Computed values

[MACE-MPA-0 (machine-learned potential)] YIn3O6 (Pc): E_mix (ref. In2O3 and Y2O3, both Pbcn) = 5.779 meV per atom